Simulation summary

compound & symmetry & case & method & remark & result \\
\hline
SnGeSi4 & Imm2 & - & GFN1-xTB (tight binding) & - & cell volume per atom 23.9 A^3/atom \\
In3Ga2As5 & I-4m2 & - & PET-OMAD-S (machine-learned potential) & - & ΔHf -0.23 eV per atom \\
Ag2Se (silver selenide) & P-3m1 & - & rSCAN & - & density of states within about 0.2 eV of the Fermi energy 0.166 states/eV per atom; mean carrier speed at the Fermi energy 3.696 10⁵ m/s \\
Ca2AlSi & Amm2 & - & PET-MAD-S 1.6 (machine-learned potential) & - & isotropic shear modulus μ (Hill approximation) 35.41 GPa; Young's modulus (Voigt–Reuss–Hill average) 84.34 GPa; VRH Poisson's ratio 0.191; polycrystalline P-wave velocity 6.548 km s⁻¹; polycrystalline transverse sound velocity 4.047 km s⁻¹; Debye temperature from elastic constants 448.8 K \\
MoRh2Zn & P4/mmm & - & r2SCAN & without LO-TO splitting & highest-frequency Γ mode without LO–TO splitting 244 cm^-1 \\
RhSn2 & I4/mcm & - & MACE-MPA-0 (machine-learned potential) & - & wavenumber of the lowest-lying optical phonon at the Brillouin zone centre (negative if imaginary) 83.76 cm^-1 \\
CsH2P & Cm & - & PET-MAD-S 1.6+D3(BJ) (machine-learned potential) & - & ΔHf -0.39 eV per atom \\
NaCuS & P6_3/mmc & - & LDA & - & CBM effective mass 0.11 m0 \\
Ga3InAs2Sb2 & Pmm2 & - & r2SCAN & without LO-TO splitting & highest-frequency Γ mode without LO–TO splitting 246 cm^-1 \\
ZrScRh10 & C2/m & - & HSE06 & - & cell volume per atom 14.4 A^3/atom \\
InSnO3 & P-31m & - & rVV10 & - & CBM effective mass 0.18 m0 \\
Mg2HfZn3 & P4/mmm & - & HSE06 & - & stiffness matrix element C33 80.76 GPa; stiffness matrix element C44 64.67 GPa; VRH Poisson's ratio 0.251; polycrystalline P-wave velocity 4.241 km s⁻¹; polycrystalline transverse sound velocity 2.444 km s⁻¹; Debye temperature from elastic constants 309.0 K \\
TaNbPt2Pd8 & C2/m & uniaxial [100] strain of +3% & HSEsol+SOC & - & density of states within about 0.4 eV of the Fermi energy 0.421 states/eV per atom \\
K2TeO4 (potassium tellurate) & I4/mmm & - & HSE06 & - & calculated energy gap 3.09 eV \\
BeCuGaSe3 & Cm & - & HSE06 & - & cell volume per atom 20.3 A^3/atom \\
Ta2CrMn3 & R-3m & - & vdW-DF2 & - & ΔHf -0.20 eV per atom \\